crystal	symmetry	method	remark	mixing energy relative to Ga2S3 and In2S3 in the Cc structure [meV atom⁻¹]
InGaS3	Cc	HSE06 hybrid DFT	doubtful: the cell and its end members may not have kept one structure	9.605